{"formula": "orthorhombic ordered Ga2Se0.5S2.5", "sg": "Pmm2, No. 25", "xc": "r2SCAN+rVV10", "theoretical density [g/cm^3]": 3.92, "energy above the convex hull of competing phases [meV/atom]": 8}
{"formula": "cubic VScF6", "sg": "Fm-3m, No. 225", "xc": "derived from the filling of voids (a learned potential's choice of filling)", "specific capacity Q at full Li insertion [mAh/g]": 124}
{"formula": "tetragonal ordered Mg0.4Cd0.2Zn0.4S", "sg": "I-4m2, No. 119", "xc": "r2SCANh", "computed minimum direct band gap [eV]": 3.44, "theoretical density [g/cm^3]": 3.44, "energy above the convex hull of competing phases [meV/atom]": 26}
{"formula": "Na2CoO3", "sg": "C2/m", "xc": "r²SCAN", "net magnetization [μ_B/atom]": 0.0}
{"formula": "KTcF4", "sg": "P21/c", "xc": "r2SCAN+rVV10", "V/N [Å^3/atom]": 16}
{"formula": "hexagonal W4TiC5", "sg": "P6_3/mmc, No. 194", "case": "spin-restricted", "xc": "GGA-PBE", "theoretical density [g/cm^3]": 13.28, "cohesive energy [eV/atom]": 8.01, "density of states at the Fermi level [per eV per atom]": 0.22}
{"formula": "LiBePO4", "sg": "I-4", "case": "gap: G0W0", "xc": "the Bethe-Salpeter equation (on r2SCAN's bands)", "BSE binding energy of the lowest singlet exciton [eV]": 1.360, "energy of the first bright exciton relative to the lowest singlet exciton [meV]": 0.000, "energy spacing from the lowest singlet exciton (S1) to the first nondark one [meV]": 0.000, "total oscillator strength f_tot of the first bright exciton [per nm³]": 0.62, "polarization-maximized oscillator strength of the lowest bright excitonic transition [per nm³]": 0.9, "ΔEST [meV]": 336.7}
{"formula": "SmRu2Si2", "sg": "I4/mmm", "xc": "GGA-PBE", "heat of formation [eV/atom]": -0.9}
{"formula": "trigonal Cu2YLaGe2", "sg": "P-3m1, No. 164", "xc": "r²SCAN", "theoretical density [g/cm^3]": 6.75, "energy above the convex hull of competing phases [meV/atom]": -6, "cohesive energy [eV/atom]": 4.69, "density of states at the Fermi level [per eV per atom]": 0.25}
{"formula": "orthorhombic IrMn2", "sg": "Cmmm, No. 65", "xc": "r²SCAN", "highest magnetic moment on any atom [μ_B]": 3.68, "saturation magnetization [T]": 0.00, "absolute value of the spin polarization at EF [%]": 0.0, "energy change from FM to the most stable non-FM ordering [meV per magnetic atom]": -301}
{"formula": "cubic GaKRb2F6", "xc": "r²SCAN", "theoretical density [g/cm^3]": 3.85, "energy above the convex hull of competing phases [meV/atom]": -22, "cohesive energy [eV/atom]": 4.11}
{"formula": "cubic Mn15Ba14GeO35", "sg": "F23, No. 196", "xc": "r2SCAN+U", "remark": "the magnetic order is undecided", "highest magnetic moment on any atom [μ_B]": 3.97, "saturation magnetization [T]": 0.14, "energy change from FM to the most stable non-FM ordering [meV per magnetic atom]": -86}
{"formula": "orthorhombic CrMnCl4", "sg": "P2_12_12, No. 18", "xc": "r2SCAN+U", "heat of formation [eV/atom]": -1.5}
{"formula": "tetragonal SnCu3S4", "sg": "I-42m, No. 121", "xc": "GGA-PBE", "V/N [Å^3/atom]": 20}
{"formula": "monoclinic TaTeSe", "sg": "C2/m, No. 12", "xc": "r2SCAN+D4", "V/N [Å^3/atom]": 25}
{"formula": "monoclinic AlBeRh2", "sg": "P2_1, No. 4", "xc": "r²SCAN", "net magnetization [μ_B/atom]": 0.0}
{"formula": "Gd2IrAu3Ga4", "sg": "P-4m2", "xc": "r²SCAN", "net magnetization [μ_B/atom]": 0.0}
{"formula": "cubic Ru3NbB", "sg": "Pm-3m, No. 221", "xc": "r²SCAN", "net magnetization [μ_B/atom]": 0.0}
{"formula": "orthorhombic CuY2KSe4", "sg": "Cmcm, No. 63", "xc": "r²SCAN", "V/N [Å^3/atom]": 26}
{"formula": "orthorhombic CrBaF4", "sg": "Fddd, No. 70", "xc": "r2SCAN+U", "theoretical density [g/cm^3]": 4.36}
{"formula": "monoclinic NaSi2O5H", "sg": "Cc, No. 9", "xc": "r²SCAN", "theoretical density [g/cm^3]": 2.25, "cohesive energy [eV/atom]": 5.49}
{"formula": "Cu2IO6", "sg": "C2/c", "xc": "r2SCAN+rVV10", "highest magnetic moment on any atom [μ_B]": 0.98}
{"formula": "tetragonal Zn4CsP3", "sg": "P4/mmm, No. 123", "xc": "DD-RSH-CAM with spin-orbit coupling", "computed Eg^dir − Eg (DD-RSH-CAM) [eV]": 0.00}
{"formula": "hexagonal Be3CoB2", "sg": "P6/mmm, No. 191", "xc": "r²SCAN", "V/N [Å^3/atom]": 7}